Computed values

We ran DFT (r2SCAN) on the (1 0 0) face of lithium ruthenium oxide (LiRuO2) (C2/m) (remark: perhaps lowered by a distortion) and found that its specific surface energy is 0.99 J/m².
When magnesium hafnium nitride (Mg3Hf6N8) (P-3m1) is calculated with DFT (r2SCAN), the average volume per atom is 12.0 Å3/atom.